{"formula": "GeTa2V3", "sg": "#166", "xc": "DFT-HSE06", "volume [Å³/atom]": 14.9}